Simulation summary

formula	system	theory	remark	result
Mo(CH2CHCHCH2)3* + O* → Mo(CH2CHCHCH2)2(CH2CHCCH2)* + OH* on Mo(110) predosed to 9.1 O per nm²	1.75 nm² cell	rev-vdW-DF2	-	transition-state C–H bond length for the bond being broken 1.42 Å; TS H···O distance (bond formation) 1.28 Å; ν‡ (magnitude of the imaginary frequency, fixed slab) 1407 1/cm; net adsorbate charge at the transition state from Bader analysis -1.82 e; ΔZPE‡ (forward) -0.15 eV
the reaction Co(iPr-amd)2* → Co(CH3CH(CH2)NC(CH3)NCH(CH3)CH3)(iPr-amd)* + H* on Co/Si-terminated CoSi(100) precovered with 14.1 Si per nm²	1.56 nm² cell, iPr-amd: N,N'-diisopropylacetamidinate	rev-vdW-DF2	the surface itself rearranges; DFT didn't follow the whole path	transition-state C–H bond length for the bond being broken 1.43 Å; ν‡ (magnitude of the imaginary frequency, fixed slab) 1423 1/cm; net adsorbate charge at the transition state from Bader analysis -0.45 e; ΔZPE‡ (forward) -0.21 eV
the reaction cyclo[C(CHCH2)CHCHCHCH]* → cyclo[C(CCH2)CHCHCHCH]* + H* on Ru/Si-terminated CsCl-type RuSi(110) precovered with 14.4 Si per nm²	0.97 nm² cell	rev-vdW-DF2	the barrier may be too high, as the path starts above the reactants' lowest state; the surface itself rearranges; the layer rearranges into a higher form than its reference, and a lower one may exist	transition-state C–H bond length for the bond being broken 1.51 Å; ν‡ (magnitude of the imaginary frequency, fixed slab) 1151 1/cm; net adsorbate charge at the transition state from Bader analysis -2.36 e; ΔZPE‡ (forward) -0.17 eV
surface step Ru(acac)3* → Ru(CH3C(O)CHC(CH2)O)(acac)2* + H* on a slab of Ru(0001) carrying 15.7 preadsorbed Si atoms per nm²	1.59 nm² cell, acac: acetylacetonate	rev-vdW-DF2	the search may have missed a lower arrangement of the layer	transition-state C–H bond length for the bond being broken 1.64 Å; ν‡ (magnitude of the imaginary frequency, fixed slab) 551 1/cm; net adsorbate charge at the transition state from Bader analysis -0.96 e; ΔZPE‡ (forward) -0.16 eV
CH3N* → CH2N* + H* on Si/Ti-terminated Ti5Si3(0001)	-	rev-vdW-DF2	the program warned about an electronic state	transition-state C–H bond length for the bond being broken 1.69 Å; ν‡ (magnitude of the imaginary frequency, fixed slab) 822 1/cm; ΔZPE‡ (forward) -0.14 eV
*CH3C(O)O + *O → *CH2C(O)O + *OH on Pt(111)	-	rev-vdW-DF2	-	transition-state C–H bond length for the bond being broken 1.53 Å; TS H···O distance (bond formation) 1.14 Å; ν‡ (magnitude of the imaginary frequency, fixed slab) 982 1/cm; net adsorbate charge at the transition state from Bader analysis -1.08 e; ΔZPE‡ (forward) -0.17 eV
the reaction Ir(Me-amd)(CO)2* → Ir(CH3NC(CH3)NCH2)(CO)2* + H* on Ir(111) precovered with 7.4 Si per nm²	1.61 nm² cell, Me-amd: N,N'-dimethylacetamidinate	rev-vdW-DF2	the surface itself rearranges	transition-state C–H bond length for the bond being broken 1.83 Å; ν‡ (magnitude of the imaginary frequency, fixed slab) 622 1/cm; net adsorbate charge at the transition state from Bader analysis -1.11 e; ΔZPE‡ (forward) -0.18 eV
reaction cyclo[C(CH3)CH2CH2CHCH]* → MeCpH* + H* on Si-terminated ZrSi2(021) (axes c < a < b)	MeCpH: 1-methylcyclopentadiene	rev-vdW-DF2	-	transition-state C–H bond length for the bond being broken 1.70 Å; ν‡ (magnitude of the imaginary frequency, fixed slab) 774 1/cm; net adsorbate charge at the transition state from Bader analysis -1.04 e; ΔZPE‡ (forward) -0.22 eV
the reaction CH3CHCH* → CH2CHCH* + H* on Si-terminated Mo5Si3(110)	-	rev-vdW-DF2	a much lower path may exist	transition-state C–H bond length for the bond being broken 1.47 Å; ν‡ (magnitude of the imaginary frequency, fixed slab) 572 1/cm; net adsorbate charge at the transition state from Bader analysis -1.55 e; ΔZPE‡ (forward) -0.13 eV
surface reaction Nb(CH3)3Cl2* → Nb(CH2)(CH3)2Cl2* + H* on silicon-terminated NbSi2(10-12) precovered with 3.3 N(CH3)2/nm²	1.53 nm² cell	rev-vdW-DF2	the layer rearranges into a higher form than its reference, and a lower one may exist; the search may have missed a lower arrangement of the layer	transition-state C–H bond length for the bond being broken 1.71 Å; ν‡ (magnitude of the imaginary frequency, fixed slab) 783 1/cm; net adsorbate charge at the transition state from Bader analysis -1.63 e; ΔZPE‡ (forward) -0.14 eV
Rh(CH2CHCH2)(CO)2* dissociation to Rh(CH2CHCH)(CO)2* + H* on CO/Rh(111) with 7.9 CO species/nm²	1.01 nm² cell	rev-vdW-DF2	the barrier may be too high, as the path starts above the reactants' lowest state; the layer rearranges into a higher form than its reference, and a lower one may exist	transition-state C–H bond length for the bond being broken 1.66 Å; ν‡ (magnitude of the imaginary frequency, fixed slab) 676 1/cm; net adsorbate charge at the transition state from Bader analysis 0.28 e; ΔZPE‡ (forward) -0.17 eV
C2H5* → CH3CH* + H* step on Al-terminated D0₂₃-ZrAl3(110)	-	rev-vdW-DF2	-	transition-state C–H bond length for the bond being broken 1.69 Å; ν‡ (magnitude of the imaginary frequency, fixed slab) 1201 1/cm; net adsorbate charge at the transition state from Bader analysis -1.42 e; ΔZPE‡ (forward) -0.17 eV
reaction Cu(hfac)(vtms)* → Cu(CF3C(O)CC(CF3)O)(vtms)* + H* on Al-terminated θ-CuAl2(001) precovered with 21.9 Cu per nm²	1.83 nm² cell, hfac: hexafluoroacetylacetonate, vtms: vinyltrimethylsilane, SiC5H12	rev-vdW-DF2	the surface itself rearranges; counts from the reactant's rearranged layer; the top may be too high, as its layer is in a higher form than the reactant's; the layer is metastable	transition-state C–H bond length for the bond being broken 1.43 Å; ν‡ (magnitude of the imaginary frequency, fixed slab) 863 1/cm; net adsorbate charge at the transition state from Bader analysis -0.76 e; ΔZPE‡ (forward) -0.17 eV
the reaction Ni(dmap)2* → Ni(CH3N(CH3)CHCH(CH3)O)(dmap)* + H* on Ni/Si-terminated NiSi(111) precovered with 3.9 CH3 per nm²	1.54 nm² cell, dmap: 1-dimethylamino-2-propoxide	rev-vdW-DF2	the layer rearranges into a higher form than its reference, and a lower one may exist	transition-state C–H bond length for the bond being broken 2.09 Å; ν‡ (magnitude of the imaginary frequency, fixed slab) 793 1/cm; net adsorbate charge at the transition state from Bader analysis -2.17 e; ΔZPE‡ (forward) -0.25 eV
reaction ScCp2Cl* → Sc(cyclo[CCHCHCHCH])CpCl* + H* on Al/Sc-terminated Al3Sc(111) precovered with 15.3 Al per nm²	2.03 nm² cell	rev-vdW-DF2	the surface itself rearranges	transition-state C–H bond length for the bond being broken 1.52 Å; ν‡ (magnitude of the imaginary frequency, fixed slab) 1239 1/cm; net adsorbate charge at the transition state from Bader analysis -1.18 e; ΔZPE‡ (forward) -0.21 eV
the reaction (Cp)* → cyclo[CCHCHCHCH]* + H* on Si/Ti-terminated C54-TiSi2(131) (axes a < b < c)	-	rev-vdW-DF2	-	transition-state C–H bond length for the bond being broken 1.67 Å; ν‡ (magnitude of the imaginary frequency, fixed slab) 940 1/cm; net adsorbate charge at the transition state from Bader analysis -1.06 e; ΔZPE‡ (forward) -0.18 eV
CH3NHC* → CH2NHC* + H* on Co/Si-terminated CoSi2(110)	-	rev-vdW-DF2	-	transition-state C–H bond length for the bond being broken 1.87 Å; ν‡ (magnitude of the imaginary frequency, fixed slab) 511 1/cm; net adsorbate charge at the transition state from Bader analysis -1.43 e; ΔZPE‡ (forward) -0.18 eV
reaction Ni(Me-amd)2* → Ni(CH3NC(CH3)NCH2)(Me-amd)* + H* on Al/Ni-terminated NiAl(110) precovered with 12.2 Al per nm²	1.64 nm² cell, Me-amd: N,N'-dimethylacetamidinate	rev-vdW-DF2	the surface itself rearranges	transition-state C–H bond length for the bond being broken 1.70 Å; ν‡ (magnitude of the imaginary frequency, fixed slab) 1050 1/cm; net adsorbate charge at the transition state from Bader analysis -3.45 e; ΔZPE‡ (forward) -0.19 eV
the reaction CH3C(CH2)OH* → CH3C(CH)OH* + H* on Al/Ru-terminated RuAl(110)	-	rev-vdW-DF2	-	transition-state C–H bond length for the bond being broken 1.53 Å; ν‡ (magnitude of the imaginary frequency, fixed slab) 778 1/cm; net adsorbate charge at the transition state from Bader analysis -0.79 e; ΔZPE‡ (forward) -0.12 eV
the reaction cyclo[CCCHCHCHCH]* → cyclo[CCCCHCHCH]* + H* on Si-terminated tetragonal WSi2(112) precovered with 14.5 Si per nm²	1.24 nm² cell	rev-vdW-DF2	the barrier may be far too high, as the path may not begin at the reactant's lowest pose; the surface itself rearranges; the search may have missed a lower arrangement of the layer	transition-state C–H bond length for the bond being broken 1.60 Å; ν‡ (magnitude of the imaginary frequency, fixed slab) 805 1/cm; net adsorbate charge at the transition state from Bader analysis -2.49 e; ΔZPE‡ (forward) -0.21 eV
the reaction CH2OH* → CHOH* + H* on Al/Cu-terminated η2-CuAl(001) (axes b < c < a)	-	rev-vdW-DF2	-	transition-state C–H bond length for the bond being broken 2.21 Å; ν‡ (magnitude of the imaginary frequency, fixed slab) 257 1/cm; net adsorbate charge at the transition state from Bader analysis -1.02 e; ΔZPE‡ (forward) -0.17 eV